Task: estimate the DFT-r2SCAN result for Ag4Pt (R-3m).
Answer: lowest zone-center optical phonon frequency (negative if imaginary) 37.35 cm-1

Task: estimate the DFT-PBEsol result for CoFeGa$_2$Ir$_2$Zr$_2$ (P$\bar{4}$m2, no. 115).
Answer: lowest zone-center optical phonon frequency (negative if imaginary) 96.94 cm-1

Task: estimate the PET-OMat-S (machine-learned potential) result for AlCo$_2$Mn (P4$_2$/mmc, no. 131).
Answer: Voigt–Reuss–Hill shear modulus 95.34 GPa, Hill Young's modulus E$_H$ 245.2 GPa, Γ-point frequency of the computational cell's topmost phonon branch 383.1 cm-1, ΔE relative to the Fm$\bar{3}$m configuration 35.36 meV atom⁻¹, Poisson's ratio ν$_H$ in the Hill approximation 0.286 and isotropic aggregate V$_P$ 6.654 km/s

Task: estimate the DFT-r2SCAN result for Cs2Rb2KCuSb2 (R-3m).
Answer: atomic volume 41.2 Å3/atom

Q: What does DFT (LDA) give for Ag$_5$Co$_4$Nb (P4/mmm, no. 123)?
A: The D(E) averaged from about 0.2 eV below to about 0.2 eV above E$_F$ is 1.277 states/eV per atom, the spin polarization P close to the Fermi level is -67.85 % and the highest spin magnetic moment among all atomic sites is 1.684 Bohr magnetons.

Q: What does MACE-MPA-0 (machine-learned potential) give for Mo$_6$NbTi (P4/mmm, no. 123) (+4.5% shear strain between [110] and [001])?
A: The strain energy is 7.003 meV atom⁻¹ and the τ is 3.179 GPa.

Q: What does DFT-PBEsol give for Li$_2$Rb$_2$Te$_4$Zr (C222, no. 21)?
A: The bulk modulus K is 14 GPa.

Q: What does DFT-PBEsol give for Ga$_2$GeMn$_5$ (I$\bar{4}$m2, no. 119) (remark: not the ground state)?
A: The atomic volume is 12.2 Å3/atom.

Q: What does DFT-r2SCAN give for In6Al2O (Fm-3m)?
A: The bulk modulus K is 45 GPa.

Task: estimate the DFT-PBEsol result for LaNO$_2$Ti (I2$_1$2$_1$2$_1$, no. 24) (+2% biaxial strain in the (001) plane).
Answer: atomic volume 12.4 Å3/atom

Task: estimate the OFR2 result for CuMnZn$_6$ (P4/mmm, no. 123) (+3% biaxial strain in the (001) plane, other dimensions held).
Answer: D(E) averaged from about 0.2 eV below to about 0.2 eV above E$_F$ 0.320 states/eV per atom, spin polarization P close to the Fermi level -24.63 % and highest spin magnetic moment among all atomic sites 3.338 Bohr magnetons

Q: What does DFT-r2SCAN give for NbFe4Co (F-43m) (remark: doubtful)?
A: The lowest zone-center optical phonon frequency (negative if imaginary) is -169.7 cm-1.

Q: What does DFT-r2SCAN give for Li4CuBr5 (R3m)?
A: The hole effective mass (harmonic mean over directions) is 1.222 m0.

Measurements on Ar (Fm-3m) find a bulk modulus of 2.83 GPa (solid).
Task: estimate the PET-OMAD-S+D3(BJ) (machine-learned potential) result for fcc Ar (Fm$\bar{3}$m, no. 225).
Answer: bulk modulus K 2 GPa

Q: What does optB88-vdW give for Ag$_3$F$_7$Zn$_2$ (I4/mmm, no. 139)?
A: The CBM effective mass is 0.40 m0.

Q: What does DFT-PBEsol give for PtRu$_3$ (Imm2, no. 44)?
A: The polycrystalline shear wave velocity is 3.215 km/s and the θ$_D$ from elastic constants is 446.3 K.